First-principles data

DFT (PBE) predicts that vacancy-ordered double perovskite Cs2TiCl6 has a lowest optical phonon at the zone centre (negative if imaginary) of 42.44 cm⁻¹, a mean electronic relative permittivity of 2.969, a long-wavelength refractive index (mean over directions) of 1.723 and a birefringence (extraordinary less ordinary index) of 0.000.
PBE+D3(BJ) predicts that hexagonal GaBNP (P-6m2) (in the AlBNP lattice) has a lowest optical phonon at the zone centre (negative if imaginary) of 43.60 cm⁻¹.
DFT (PBEsol) gives orthorhombic Hf2SnGeO8 (Immm) (-2.4% uniaxial deformation along [100]) a lowest optical phonon at the zone centre (negative if imaginary) of 59.18 cm⁻¹, a mean electronic relative permittivity of 4.551 and a long-wavelength refractive index (mean over directions) of 2.133.
PET-OMat-S (machine-learned potential) predicts that rhombohedral ZnSnSeTe (R3m) has a lowest optical phonon at the zone centre (negative if imaginary) of 16.80 cm⁻¹.
optB88-vdW gives tetragonal LiCuH2 (P4/mmm) a lowest optical phonon at the zone centre (negative if imaginary) of -408.2 cm⁻¹.
rigid-ion Morse (force field) predicts that orthorhombic CaSrZr2O6 (Amm2) has a lowest optical phonon at the zone centre (negative if imaginary) of -69.98 cm⁻¹.
r2SCAN meta-GGA predicts that orthorhombic YSc2N3 (Cmcm) has a lowest optical phonon at the zone centre (negative if imaginary) of 95.37 cm⁻¹.
PET-OMAD-S (machine-learned potential) gives rhombohedral Li2SnMoO6 (R-3) ((0001) biaxial strain, ε∥ = -4.5%, ε⊥ = 0) a lowest optical phonon at the zone centre (negative if imaginary) of 169.2 cm⁻¹.
vdW-DF predicts that trigonal HfSSe (P3m1) has a lowest optical phonon at the zone centre (negative if imaginary) of 92.36 cm⁻¹.
r2SCAN meta-GGA gives fluorite-type ScH2 (Fm-3m) a lowest optical phonon at the zone centre (negative if imaginary) of 997.4 cm⁻¹.
DFT (PBE) gives cubic BaZrO3 (Pm-3m) (+3% biaxial strain in the (001) plane, other dimensions held) a lowest optical phonon at the zone centre (negative if imaginary) of -68.06 cm⁻¹ and a mean electronic relative permittivity of 4.899. Measurements on unstrained BaZrO3 (Pm-3m) find an electronic permittivity of 4.
PET-OMat-S (machine-learned potential) gives Si (C2/m) (+1.6% biaxial strain in the (001) plane, other dimensions held) a lowest optical phonon at the zone centre (negative if imaginary) of 112.1 cm⁻¹.
SevenNet-l3i5 (machine-learned potential) predicts that monoclinic In2Ga3N5 (C2) has a lowest optical phonon at the zone centre (negative if imaginary) of 128.6 cm⁻¹.
DFT (PBEsol) gives tetragonal NbP (I4_1md) a lowest optical phonon at the zone centre (negative if imaginary) of 180.0 cm⁻¹.
PET-OMat-S (machine-learned potential) gives monoclinic Ni2GeSi (P2_1/m) a lowest optical phonon at the zone centre (negative if imaginary) of 120.3 cm⁻¹.
optB86b-vdW predicts that GeSi3 (R3m) has a lowest optical phonon at the zone centre (negative if imaginary) of 91.99 cm⁻¹.